Calculated properties

Calculations on SiCl2I2(ads) → SiClI2(ads) + Cl(ads) on Si-terminated Mo5Si3(110) with rev-vdW-DF2 (remark: DFT didn't follow the whole path) yield a Cl-Si bond length in the transition state (breaking bond) of 2.07 Å, a ν_imag of the transition state (magnitude, slab frozen) of 19 1/cm, a transition-state net Bader charge of the adsorbate of -0.18 e and an E_ZPE(TS) − E_ZPE(IS) of -0.01 eV.